DFT results

PBE predicts that a free-standing 2D crystal of Se<sub>3</sub>TeW<sub>2</sub> in #12 (number of layers: 1) has a calculated energy gap of 1.45 eV.
HSE06@PBE gives a film, in (111) orientation, of Ag<sub>2</sub>O (about 8 Å thick, with selenium in place of the outermost oxygen) a calculated energy gap of 1.95 eV.
HSE06@PBE gives PbFCl-type ClFSr a calculated energy gap of 7.34 eV.
PBE0@PBE gives Cd<sub>2</sub>SeTe<sub>2</sub>Zn(010) surface in #44 (t<sub>film</sub> = 10.9 Å) a calculated energy gap of 2.63 eV.
SCAN predicts that a film, in (11-20) orientation, of InN (approximately 7 Å thick) has a calculated energy gap of 0.67 eV.
rVV10 gives Hf<sub>2</sub>S<sub>2</sub>Se<sub>2</sub>Te<sub>2</sub>Zr in #5 a calculated energy gap of 0.18 eV.
HSE06@PBE predicts that a free-standing 2D crystal of BrCl<sub>3</sub>In<sub>4</sub> has a calculated energy gap of 3.14 eV.
PBE0@PBE gives ferroelectric orthorhombic O<sub>2</sub>Zr(100) surface (t<sub>film</sub> = 5.3 Å) (remark: doubtful: a label or description may not fit the structure that was computed) a calculated energy gap of 6.42 eV. Measurements on bulk O2Zr (phase not stated) find a band gap of 5.83 eV.